First-principles data

compound  space group  case  method  remark  Eb (positive if bound) [eV]
Mo  Im-3m  Al-Ti pair (Al on Mo's site and Ti on Mo's site), 108-site supercell, r = 5.23 Å, lattice-site spacing 5.23 Å, no neighbours of the host in common  r2SCAN meta-GGA  this method missed its lab check on indium's pairs in Cu and Ag  -0.019
Cu  Fm-3m  Ir-O pair (Ir on Cu's site and interstitial O), 108-site supercell, pair separation 3.16 Å, 3 common host neighbors, O coordinated by 6 Cu  r2SCAN meta-GGA  not checked against measurements  -0.115